Calculations on a surface Zn atom (bonded to H and 3 O; 1.6 Å below the adsorbate-free surface's top heavy atom) beside intact adsorbed SiH3(NiPr2) on bare amorphous InGaZnO4 (coverage 0.86 per nm²) with HSE06 ΔSCF on r²SCAN+rVV10 geometries (remark: its lab check passed, but had no case like this; one small patch, and a learned potential made the glass; partly dissociated, with a bond stretched by over 18%; its calibration, in a metal, may not carry over; at best metastable, as a reacted form is lower; a bond of the surface opens) yield a binding energy E_b of the zinc 2p3/2 level with respect to the vacuum level of the surface without adsorbates (calibrated to one measured line) of 1027.37 eV.